{"compound": "amorphous mixed oxide of indium, gallium and zinc in the atomic proportions 3:1:1", "system": "In atom (bonded to 6 O; 3.82 Å from the defect) at interstitial H (charge +1; as a hydroxyl; nearest metals Ga at 2.4 Å, Zn at 2.7 Å, Zn at 2.8 Å, Zn at 2.9 Å and Ga at 3.0 Å)", "method": "LAK on r²SCAN geometries", "remark": "such values missed their lab check, which had only other elements; a learned potential made the glass", "QCC C_Q for In-115 [MHz]": 197}